- NiPtFeMn (Pmmm), +6.75% shear strain between [100] and [010]: DFT-PBEsol magnetization M 0.00 Bohr magnetons per atom
- CrZrCN (R3m): r²SCAN+rVV10 (remark: not the ground state) ΔHf -0.97 eV per atom
- GeSb2SeTe3 (Imm2): AM05 cell volume per atom 30.7 Å³ per atom
- Ga3As2Sb (P3m1), -1% biaxial strain in the (0001) plane: DFT-PBE cell volume per atom 25.4 Å³ per atom